compound	symmetry	system	theory	result
MgAs2	I4122	-	PET-OMat-S (machine-learned potential)	average κL at room temperature 4.232 W/(m·K); phonon thermal conductivity κph in the plane normal to c at room temperature 3.389 W/(m·K); c-axis κ_lat at room temperature 5.917 W/(m·K); mean κ_lat of the monoisotopic crystal at room temperature 4.260 W/(m·K)
ordered MgSe0.75S0.25	Pm-3m	-	PET-OMAD-S+D3(BJ) (machine-learned potential)	average κL at room temperature 12.13 W/(m·K); mean κ_lat of the monoisotopic crystal at room temperature 12.49 W/(m·K)
ZnMgSSe	Pmm2	at 0.5 GPa	PET-MAD-S 1.6 (machine-learned potential)	average κL at room temperature 17.78 W/(m·K); mean κ_lat of the monoisotopic crystal at room temperature 18.96 W/(m·K)
Cd2HgS3	Cmc21	-	PET-OMAD-S (machine-learned potential)	average κL at room temperature 1.894 W/(m·K); mean κ_lat of the monoisotopic crystal at room temperature 1.913 W/(m·K)